G0W0 with spin-orbit coupling run on Tl₂Ag₂GeTe₄ (Fmm2, #42) finished: computed band gap = 0.60 eV
HSE06 run on K₄ZnP₂ (R3̄m, #166) finished: computed least direct gap = 1.70 eV
r2SCAN, against HSE06's band edges run on dibarium trisilicate (Ba₂Si₃O₈) (P2₁, #4), interstitial cadmium (Cdᵢ) finished: defect's donor level, below the conduction-band bottom = 2.60 eV, defect's deepest level, from the nearer band edge = 2.60 eV
r2SCAN run on SrZrGe2O7 (C2) finished: net moment = 0.00 μB per atom
r2SCAN+rVV10 run on YNiB₄ (I4/mmm, #139) finished: energy of formation = -0.64 eV per atom
r2SCAN0 run on Ca₂₃CrHf₄O₃₂ (P2/m, #10) (remark: the magnetic order is undecided) finished: net moment = 0.07 μB per atom
r2SCAN run on Y3Ni19B10O (Cm), no spin finished: energy of formation = -0.47 eV per atom
r2SCAN+U run on ordered Ba₁.₈₇₅Sr₀.₁₂₅CuO₃ (C2, #5) finished: density = 6.22 g/cm³, energy above competing phases = 4 meV/atom
r2SCAN+rVV10 run on Sn₂Ge₄Te₇ (R3̄m, #166) finished: net moment = 0.00 μB per atom
r2SCAN run on Hf₃₆Sn₁₈SbP₁₇ (P3̄m1, #164) finished: density = 10.26 g/cm³, energy above competing phases = 76 meV/atom, cohesive energy = 5.68 eV/atom, states at Fermi level = 0.68 per eV per atom
LDA run on alpha-titanium aluminium carbide 312 finished: energy of formation = -0.85 eV per atom
the study of doping limits (r2SCAN, against HSE06's band edges) run on BaCa2Ti2O7 (I4/mmm) finished: p-type doping limit above the valence-band top = 1.18 eV
HSE06 run on La₃ScO₆ (R3̄, #148) finished: computed least direct gap = 5.64 eV
r2SCAN run on Rb₃W₂N₅ (I4₁, #80), (1 0 0)-oriented surface (remark: may be polar) finished: surface energy = 0.85 J/m²
r2SCAN run on Mg2AlAsN4 (P1) finished: density = 3.71 g/cm³, energy above competing phases = 35 meV/atom, cohesive energy = 4.49 eV/atom
r2SCAN run on La₂RhAl₄Ge₂ (I4/mmm, #139), treated as non-magnetic finished: density = 5.60 g/cm³, cohesive energy = 4.76 eV/atom, states at Fermi level = 0.40 per eV per atom